- InGaZnO₄ in a low-density amorphous state at 4.75 g/cm³, O atom (bonded to 2 In and 1 Ga; 3.39 Å from the defect) at an O vacancy holding one H (charge -1; as H on metal; the missing O was bonded to 1 In, 1 Ga and 1 Zn; nearest metals Zn at 1.6 Å, Ga at 2.0 Å, In at 2.5 Å, Ga at 3.2 Å and Zn at 3.7 Å): r²SCAN (remark: such values missed their lab check; a learned potential made the glass; metals trap two of the electrons, and in HSE06 such forms are almost never as stable as charge +1) quadrupole coupling C_Q of ¹⁷O 5.64 MHz, field-gradient asymmetry η 0.60